DFT results

## LiNpCl5 (C2/c)
r2SCAN+U results
mean Bader basin volume (Li): 3.8 Å³
mean Bader basin volume (Np): 18.6 Å³
mean Bader basin volume (Cl): 35.6 Å³

## Ca2CrHfO6 (#14)
r2SCAN+U results
mean Bader basin volume (Ca): 11.4 Å³
mean Bader basin volume (Cr): 6.7 Å³
mean Bader basin volume (Hf): 9.7 Å³
mean Bader basin volume (O): 12.8 Å³

## C11H12OS2 (#2)
r2SCAN+rVV10 results
mean Bader basin volume (C): 10.4 Å³
mean Bader basin volume (H): 6.1 Å³
mean Bader basin volume (O): 16.5 Å³
mean Bader basin volume (S): 27.7 Å³

## Li2Mn3SnO8 (Cmc21)
r2SCAN+U results
mean Bader basin volume (Li): 3.0 Å³
mean Bader basin volume (Mn): 7.6 Å³
mean Bader basin volume (Sn): 10.2 Å³
mean Bader basin volume (O): 13.3 Å³

## BF15O3Te3 (#176)
r2SCAN+rVV10 results
mean Bader basin volume (B): 1.7 Å³
mean Bader basin volume (Te): 7.6 Å³
mean Bader basin volume (O): 14.9 Å³
mean Bader basin volume (F): 14.8 Å³

## Nb4O15Sr3Ti (#7)
DFT-r2SCAN results
mean Bader basin volume (Sr): 16.9 Å³
mean Bader basin volume (Ti): 6.9 Å³
mean Bader basin volume (Nb): 9.1 Å³
mean Bader basin volume (O): 14.3 Å³

## C16H14N4 (#2)
r2SCAN+rVV10 results
mean Bader basin volume (C): 10.4 Å³
mean Bader basin volume (H): 5.9 Å³
mean Bader basin volume (N): 14.9 Å³

## C10H8Ag3ClN2O4S2 (#15)
r2SCAN+rVV10 results
mean Bader basin volume (Cl): 5.5 Å³

## AuCo2Zn3 (#65)
DFT-r2SCAN results
mean Bader basin volume (Co): 12.6 Å³
mean Bader basin volume (Au): 19.3 Å³
mean Bader basin volume (Zn): 11.9 Å³

## Y2Cu2Ge3 (Cmcm)
DFT-r2SCAN results
mean Bader basin volume (Y): 15.6 Å³
mean Bader basin volume (Cu): 14.5 Å³
mean Bader basin volume (Ge): 22.3 Å³

## HSSm (#187)
DFT-r2SCAN results
mean Bader basin volume (Sm): 16.5 Å³
mean Bader basin volume (H): 7.3 Å³
mean Bader basin volume (S): 25.0 Å³

## ZnS2 (Pa-3)
DFT-r2SCAN results
mean Bader basin volume (Zn): 11.1 Å³
mean Bader basin volume (S): 20.8 Å³

## AgRh2Sc6 (#71)
DFT-r2SCAN results
mean Bader basin volume (Sc): 14.9 Å³
mean Bader basin volume (Rh): 30.3 Å³
mean Bader basin volume (Ag): 36.2 Å³

## O7UY3 (#63)
r2SCAN+U results
mean Bader basin volume (Y): 12.7 Å³
mean Bader basin volume (U): 15.6 Å³
mean Bader basin volume (O): 14.5 Å³

## Fe2Se4V (#8)
r2SCAN+rVV10 results
mean Bader basin volume (Fe): 11.7 Å³
mean Bader basin volume (V): 10.7 Å³
mean Bader basin volume (Se): 28.4 Å³

## TaNb2Rh (Ama2)
DFT-r2SCAN results
mean Bader basin volume (Ta): 16.3 Å³
mean Bader basin volume (Nb): 15.3 Å³
mean Bader basin volume (Rh): 21.2 Å³